According to DFT-r2SCAN, In2Hf8C3N3 (P-3m1) has an imaginary dielectric function ε_2 (interband only) at 0.5 eV of 50, an imaginary dielectric function ε_2 (interband only) at 0.75 eV of 41, an imaginary dielectric function ε_2 (interband only) at 1 eV of 38, an imaginary dielectric function ε_2 (interband only) at 1.25 eV of 26, an imaginary dielectric function ε_2 (interband only) at 1.5 eV of 23 and an imaginary dielectric function ε_2 (interband only) at 2 eV of 22.
According to DFT-r2SCAN, the zirconium zinc carbide Zr3ZnC (Cmcm) has an imaginary dielectric function ε_2 (interband only) at 3 eV of 11 and an imaginary dielectric function ε_2 (interband only) at 5 eV of 8.5.
At the DFT-r2SCAN level, TaNbZn2 (P4/mmm) shows an imaginary dielectric function ε_2 (interband only) at 0.5 eV of 40, an imaginary dielectric function ε_2 (interband only) at 0.75 eV of 30, an imaginary dielectric function ε_2 (interband only) at 1 eV of 22, an imaginary dielectric function ε_2 (interband only) at 1.25 eV of 20, an imaginary dielectric function ε_2 (interband only) at 1.5 eV of 18 and an imaginary dielectric function ε_2 (interband only) at 2 eV of 16.
At the DFT-r2SCAN level, Ca6In2ON (Fm-3m) shows an imaginary dielectric function ε_2 (interband only) at 3 eV of 7.1 and an imaginary dielectric function ε_2 (interband only) at 5 eV of 4.0.
At the DFT-r2SCAN level, the yttrium manganese phosphide YMn2P2 (I4/mmm) shows an imaginary dielectric function ε_2 (interband only) at 0.5 eV of 46, an imaginary dielectric function ε_2 (interband only) at 0.75 eV of 39, an imaginary dielectric function ε_2 (interband only) at 1 eV of 29, an imaginary dielectric function ε_2 (interband only) at 1.25 eV of 25, an imaginary dielectric function ε_2 (interband only) at 1.5 eV of 25 and an imaginary dielectric function ε_2 (interband only) at 2 eV of 17.
At the DFT-r2SCAN level, Sc8SiAs3Te4 (R-3m) shows an imaginary dielectric function ε_2 (interband only) at 0.5 eV of 0.68, an imaginary dielectric function ε_2 (interband only) at 0.75 eV of 0.95, an imaginary dielectric function ε_2 (interband only) at 1 eV of 2.5, an imaginary dielectric function ε_2 (interband only) at 1.25 eV of 7.5, an imaginary dielectric function ε_2 (interband only) at 1.5 eV of 10 and an imaginary dielectric function ε_2 (interband only) at 2 eV of 10.
According to DFT-r2SCAN, YRhPd2Ga4 intermetallic (R-3m) has an imaginary dielectric function ε_2 (interband only) at 0.5 eV of 61, an imaginary dielectric function ε_2 (interband only) at 0.75 eV of 62, an imaginary dielectric function ε_2 (interband only) at 1 eV of 28, an imaginary dielectric function ε_2 (interband only) at 1.25 eV of 20, an imaginary dielectric function ε_2 (interband only) at 1.5 eV of 16 and an imaginary dielectric function ε_2 (interband only) at 2 eV of 14.
According to r²SCAN+rVV10, LuPo (Fm-3m) has an imaginary dielectric function ε_2 (interband only) at 0.5 eV of 19, an imaginary dielectric function ε_2 (interband only) at 0.75 eV of 9.3, an imaginary dielectric function ε_2 (interband only) at 1 eV of 8.2, an imaginary dielectric function ε_2 (interband only) at 1.25 eV of 8.6, an imaginary dielectric function ε_2 (interband only) at 1.5 eV of 7.7 and an imaginary dielectric function ε_2 (interband only) at 2 eV of 6.0.
At the DFT-r2SCAN level, Ba2Zn3Al2 intermetallic (C2/m) shows an imaginary dielectric function ε_2 (interband only) at 0.5 eV of 77, an imaginary dielectric function ε_2 (interband only) at 0.75 eV of 44, an imaginary dielectric function ε_2 (interband only) at 1 eV of 32, an imaginary dielectric function ε_2 (interband only) at 1.25 eV of 26, an imaginary dielectric function ε_2 (interband only) at 1.5 eV of 24 and an imaginary dielectric function ε_2 (interband only) at 2 eV of 18.
At the DFT-r2SCAN level, MnP-type RhSb shows an imaginary dielectric function ε_2 (interband only) at 0.5 eV of 42, an imaginary dielectric function ε_2 (interband only) at 0.75 eV of 22, an imaginary dielectric function ε_2 (interband only) at 1 eV of 14, an imaginary dielectric function ε_2 (interband only) at 1.25 eV of 16, an imaginary dielectric function ε_2 (interband only) at 1.5 eV of 18 and an imaginary dielectric function ε_2 (interband only) at 2 eV of 21.
At the DFT-r2SCAN level, NbSn intermetallic (P213) shows an imaginary dielectric function ε_2 (interband only) at 3 eV of 16 and an imaginary dielectric function ε_2 (interband only) at 5 eV of 14.
According to DFT-r2SCAN, CaRhAl (Pnma) has an imaginary dielectric function ε_2 (interband only) at 3 eV of 9.1 and an imaginary dielectric function ε_2 (interband only) at 5 eV of 4.1.
According to DFT-r2SCAN, MgRu5Al6 (Immm) has an imaginary dielectric function ε_2 (interband only) at 0.5 eV of 21, an imaginary dielectric function ε_2 (interband only) at 0.75 eV of 26, an imaginary dielectric function ε_2 (interband only) at 1 eV of 25, an imaginary dielectric function ε_2 (interband only) at 1.25 eV of 23, an imaginary dielectric function ε_2 (interband only) at 1.5 eV of 23 and an imaginary dielectric function ε_2 (interband only) at 2 eV of 20.
According to DFT-r2SCAN, Nb2P3O12 (C2/c) has an imaginary dielectric function ε_2 (interband only) at 0.5 eV of 8.2, an imaginary dielectric function ε_2 (interband only) at 0.75 eV of 1.8, an imaginary dielectric function ε_2 (interband only) at 1 eV of 1.0, an imaginary dielectric function ε_2 (interband only) at 1.25 eV of 0.04, an imaginary dielectric function ε_2 (interband only) at 1.5 eV of 0.00 and an imaginary dielectric function ε_2 (interband only) at 2 eV of 0.00.
At the DFT-r2SCAN level, Y2Pd9In intermetallic (P4/mmm) shows an imaginary dielectric function ε_2 (interband only) at 3 eV of 17 and an imaginary dielectric function ε_2 (interband only) at 5 eV of 8.2.
According to DFT-r2SCAN, Sc4GaC2Sb (P-6m2) has an imaginary dielectric function ε_2 (interband only) at 3 eV of 7.3 and an imaginary dielectric function ε_2 (interband only) at 5 eV of 8.2.
According to r²SCAN+rVV10, the barium gold phosphide Ba3Au2P4 (C2/m) has an imaginary dielectric function ε_2 (interband only) at 3 eV of 8.9 and an imaginary dielectric function ε_2 (interband only) at 5 eV of 6.6.
At the DFT-r2SCAN level, Y3Ru2Pt intermetallic (P4/mmm) shows an imaginary dielectric function ε_2 (interband only) at 3 eV of 11 and an imaginary dielectric function ε_2 (interband only) at 5 eV of 8.7.
According to DFT-r2SCAN, BaAu5 intermetallic (P6/mmm) has an imaginary dielectric function ε_2 (interband only) at 3 eV of 7.2 and an imaginary dielectric function ε_2 (interband only) at 5 eV of 5.9.
According to DFT-r2SCAN, Fe5Ni intermetallic (P4/mmm) has an imaginary dielectric function ε_2 (interband only) at 0.5 eV of 36, an imaginary dielectric function ε_2 (interband only) at 0.75 eV of 21, an imaginary dielectric function ε_2 (interband only) at 1 eV of 20, an imaginary dielectric function ε_2 (interband only) at 1.25 eV of 19, an imaginary dielectric function ε_2 (interband only) at 1.5 eV of 18 and an imaginary dielectric function ε_2 (interband only) at 2 eV of 21.
According to DFT-r2SCAN, γ′-GaNi3 has an imaginary dielectric function ε_2 (interband only) at 0.5 eV of 28, an imaginary dielectric function ε_2 (interband only) at 0.75 eV of 60, an imaginary dielectric function ε_2 (interband only) at 1 eV of 70, an imaginary dielectric function ε_2 (interband only) at 1.25 eV of 55, an imaginary dielectric function ε_2 (interband only) at 1.5 eV of 44 and an imaginary dielectric function ε_2 (interband only) at 2 eV of 24.
At the DFT-r2SCAN level, the scandium manganese silicide ScMnSi (P4/nmm) shows an imaginary dielectric function ε_2 (interband only) at 3 eV of 13 and an imaginary dielectric function ε_2 (interband only) at 5 eV of 8.8.
At the DFT-r2SCAN level, the strontium silver silicide SrAg6Si2 (P4/mmm) shows an imaginary dielectric function ε_2 (interband only) at 3 eV of 7.4 and an imaginary dielectric function ε_2 (interband only) at 5 eV of 4.8.
At the DFT-r2SCAN level, WAs2 (C2/m) shows an imaginary dielectric function ε_2 (interband only) at 3 eV of 18 and an imaginary dielectric function ε_2 (interband only) at 5 eV of 20.
According to r²SCAN+rVV10, La8As3Se5 (R-3m) has an imaginary dielectric function ε_2 (interband only) at 0.5 eV of 6.1, an imaginary dielectric function ε_2 (interband only) at 0.75 eV of 1.5, an imaginary dielectric function ε_2 (interband only) at 1 eV of 0.67, an imaginary dielectric function ε_2 (interband only) at 1.25 eV of 0.54, an imaginary dielectric function ε_2 (interband only) at 1.5 eV of 0.56 and an imaginary dielectric function ε_2 (interband only) at 2 eV of 1.3.
At the DFT-r2SCAN level, Hf2AuZn2 intermetallic (P4/mbm) shows an imaginary dielectric function ε_2 (interband only) at 3 eV of 13 and an imaginary dielectric function ε_2 (interband only) at 5 eV of 9.3.
At the DFT-r2SCAN level, Zr6IrBi2 (P-62m) shows an imaginary dielectric function ε_2 (interband only) at 0.5 eV of 52, an imaginary dielectric function ε_2 (interband only) at 0.75 eV of 39, an imaginary dielectric function ε_2 (interband only) at 1 eV of 28, an imaginary dielectric function ε_2 (interband only) at 1.25 eV of 29, an imaginary dielectric function ε_2 (interband only) at 1.5 eV of 30 and an imaginary dielectric function ε_2 (interband only) at 2 eV of 20.
At the DFT-r2SCAN level, the molybdenum nickel phosphide Mo2NiP3 (C2/m) shows an imaginary dielectric function ε_2 (interband only) at 3 eV of 15 and an imaginary dielectric function ε_2 (interband only) at 5 eV of 13.
According to DFT-r2SCAN, YMg12 (I4/mmm) has an imaginary dielectric function ε_2 (interband only) at 3 eV of 5.1 and an imaginary dielectric function ε_2 (interband only) at 5 eV of 1.1.
According to DFT-r2SCAN, TaV2Mo8 intermetallic (C2/m) has an imaginary dielectric function ε_2 (interband only) at 0.5 eV of 59, an imaginary dielectric function ε_2 (interband only) at 0.75 eV of 43, an imaginary dielectric function ε_2 (interband only) at 1 eV of 43, an imaginary dielectric function ε_2 (interband only) at 1.25 eV of 41, an imaginary dielectric function ε_2 (interband only) at 1.5 eV of 34 and an imaginary dielectric function ε_2 (interband only) at 2 eV of 27.
According to DFT-r2SCAN, PdAu7 intermetallic (Fm-3m) has an imaginary dielectric function ε_2 (interband only) at 0.5 eV of 139, an imaginary dielectric function ε_2 (interband only) at 0.75 eV of 30, an imaginary dielectric function ε_2 (interband only) at 1 eV of 14, an imaginary dielectric function ε_2 (interband only) at 1.25 eV of 14, an imaginary dielectric function ε_2 (interband only) at 1.5 eV of 12 and an imaginary dielectric function ε_2 (interband only) at 2 eV of 8.8.
At the DFT-r2SCAN level, PtAl2 intermetallic (Pnma) shows an imaginary dielectric function ε_2 (interband only) at 0.5 eV of 66, an imaginary dielectric function ε_2 (interband only) at 0.75 eV of 35, an imaginary dielectric function ε_2 (interband only) at 1 eV of 20, an imaginary dielectric function ε_2 (interband only) at 1.25 eV of 17, an imaginary dielectric function ε_2 (interband only) at 1.5 eV of 14 and an imaginary dielectric function ε_2 (interband only) at 2 eV of 14.